First-principles data

LiScO2 (I41/amd) was studied in DFT (PBEsol) (remark: doubtful), where its directional harmonic mean hole mass ⟨1/mh*⟩⁻¹ equals 0.953 m₀.
Within PBE+D3, cubic Li5AsO (F-43m) is found to have a directional harmonic mean hole mass ⟨1/mh*⟩⁻¹ of 0.223 m₀.
monoclinic ZrTiGe4O12 (C2) (+2.4% shear, axes [001] and [010]) was studied in DFT (PBE) (remark: doubtful), where its directional harmonic mean hole mass ⟨1/mh*⟩⁻¹ equals 2.570 m₀.
rhombohedral Sc4Ti3O12 (R-3) was studied in DFT (PBE), where its directional harmonic mean hole mass ⟨1/mh*⟩⁻¹ equals 1.010 m₀, its G_VRH equals 98.14 GPa, its Young's modulus (Voigt–Reuss–Hill average) equals 249.6 GPa, its second-order elastic constant C11 equals 358.6 GPa and its second-order elastic constant C12 equals 162.9 GPa.
Within DFT-LDA, trigonal Mg2SnSe3 (P-3m1) is found to have a directional harmonic mean hole mass ⟨1/mh*⟩⁻¹ of 0.290 m₀.
Within DFT (PBE), hexagonal Y2O2S (P-3m1) (+1% biaxial strain in the (11-20) plane) is found to have a directional harmonic mean hole mass ⟨1/mh*⟩⁻¹ of 0.973 m₀, an energy difference ΔE with respect to the unstrained lattice of 2.009 meV/atom and an average in-plane stress (tensile positive) of 2.015 GPa.
Sc2GaAlN4 (Imm2) (+1.5% uniaxial strain along [010], other dimensions held) was studied in DFT (PBEsol), where its directional harmonic mean hole mass ⟨1/mh*⟩⁻¹ equals 0.321 m₀, its energy difference ΔE with respect to the unstrained lattice equals 2.374 meV/atom and its axial stress under uniaxial loading (tensile positive) equals 5.041 GPa.
monoclinic KAu3S2 (C2/m) (uniaxial strain ∥ [001]: +1.5%) was studied in r2SCAN meta-GGA (remark: doubtful), where its directional harmonic mean hole mass ⟨1/mh*⟩⁻¹ equals 0.356 m₀.